First-principles data

Calculations on monoclinic Y$_2$Co$_2$In [C2/c, No. 15] with LDA yield a mean density of states in a window of roughly ±0.4 eV centred on E$_F$ of 0.959 states/eV per atom, a DOS spin polarization near E$_F$ of -6.13 % and a maximum site-projected spin moment of 0.235 μB. Calculations on orthorhombic ordered Si$_{0.5}$Ge$_{0.5}$O$_2$ [Cmmm, No. 65] with PBEsol yield a calculated widest gap in the density of states around E$_F$ of 2.898 eV and a calculated energy separation between the highest filled and lowest empty states of 2.898 eV. Calculations on a titanium-on-yttrium substitution (Ti$_\text{Y}$) (9-fold site) in monoclinic Y$_2$I$_3$ [C2/m, No. 12] (on 1 of 12 sublattice sites) with r²SCAN+D3(BJ)-ATM yield a M$_{tot}$ per cell of 1 μB and a maximum site-projected spin moment of 1.726 μB. With r²SCAN+rVV10, we obtain for a sheet of Mn2GeBr6 [C2/m] (2 layers) a magnetic moment per atom of 1.11 μB/atom.